Simulation summary

LAK on r²SCAN geometries predicts that an O atom (bonded to 2 In, 1 Ga and 1 Zn; 2.61 Å from the defect) at an O vacancy holding one H (charge -1; as H on metal; the missing O was bonded to 3 In and 1 Ga; nearest metals In at 1.6 Å, In at 1.8 Å, In at 2.2 Å, Zn at 3.5 Å and Ga at 3.6 Å) in amorphous InGaZnO4 (remark: such values missed their lab check; a learned potential made the glass; metals trap two of the electrons, and in HSE06 such forms are almost never as stable as charge +1) has an electric quadrupole coupling constant C_Q of the O-17 nucleus of -0.90 MHz.